When tetragonal Fe3Mn (space group I4/mmm) is calculated with r2SCAN, the electronic density of states at the Fermi level N(EF) is 0.63 per eV per atom.

When monoclinic Ga8MgZn2 (space group C2/m) is calculated with r2SCAN, the electronic density of states at the Fermi level N(EF) is 0.34 per eV per atom.

When SrPt2Ga5 (space group Immm) is calculated with r2SCAN, the electronic density of states at the Fermi level N(EF) is 0.26 per eV per atom.

We ran r2SCAN on monoclinic Bi2GaPd8 (space group C2/m) and found that its electronic density of states at the Fermi level N(EF) is 0.35 per eV per atom.

When trigonal AuBi2 (space group P-3m1) is calculated with r2SCAN+rVV10, the electronic density of states at the Fermi level N(EF) is 0.46 per eV per atom.

When tetragonal Au13Zn3 (space group P4mm) is calculated with r2SCAN, the electronic density of states at the Fermi level N(EF) is 0.26 per eV per atom.

When monoclinic BaPt2Sn2 (space group C2/m) is calculated with r2SCAN, the electronic density of states at the Fermi level N(EF) is 0.35 per eV per atom.

We ran r2SCAN on monoclinic N6NpPu2Y3 (space group C2/m) and found that its electronic density of states at the Fermi level N(EF) is 0.20 per eV per atom.

When hexagonal AgTe2Zr6 (space group P-62m) is calculated with r2SCAN, the electronic density of states at the Fermi level N(EF) is 0.52 per eV per atom.

We ran r2SCAN on monoclinic BaIrSn (space group P2_1/c) and found that its electronic density of states at the Fermi level N(EF) is 0.50 per eV per atom.

When orthorhombic Ga6Ni6Y (space group Immm) is calculated with r2SCAN, the electronic density of states at the Fermi level N(EF) is 0.56 per eV per atom.

When orthorhombic FeNZr3 (space group Cmcm) is calculated with r2SCAN, the electronic density of states at the Fermi level N(EF) is 0.68 per eV per atom.

We ran r2SCAN on rhombohedral Ca4Ga2Mg (space group R-3m) and found that its electronic density of states at the Fermi level N(EF) is 0.63 per eV per atom.

We ran r2SCAN on rhombohedral BaLa2Pt9 (space group R-3m) and found that its electronic density of states at the Fermi level N(EF) is 0.69 per eV per atom.

When ZrV14W (space group Cmmm) is calculated with r2SCAN, the electronic density of states at the Fermi level N(EF) is 1.15 per eV per atom.

When VIr2Pt (space group Ama2) is calculated with r2SCAN, the electronic density of states at the Fermi level N(EF) is 0.63 per eV per atom.

We ran r2SCAN on Ca2Pd4InSn3 (space group P-4m2) and found that its electronic density of states at the Fermi level N(EF) is 0.50 per eV per atom.

When tetragonal Cu4SrZn4 (space group I4/m) is calculated with r2SCAN, the electronic density of states at the Fermi level N(EF) is 0.35 per eV per atom.

We ran r2SCAN on cubic Co6SrY12 (space group Im-3) and found that its electronic density of states at the Fermi level N(EF) is 0.59 per eV per atom.

We ran r2SCAN on rhombohedral C2HfZr (space group R-3m) and found that its electronic density of states at the Fermi level N(EF) is 0.12 per eV per atom.

We ran r2SCAN on tetragonal Ag4In4Mg5 (space group I4/m) and found that its electronic density of states at the Fermi level N(EF) is 0.32 per eV per atom.

When tetragonal Ge2MgNd2 (space group P4/mbm) is calculated with r2SCAN, the electronic density of states at the Fermi level N(EF) is 0.33 per eV per atom.

When CaIrZn3 (space group P4/nmm) is calculated with r2SCAN, the electronic density of states at the Fermi level N(EF) is 0.42 per eV per atom.

When tetragonal La2O4Pt (space group I4/mmm) is calculated with r2SCAN, the electronic density of states at the Fermi level N(EF) is 0.21 per eV per atom.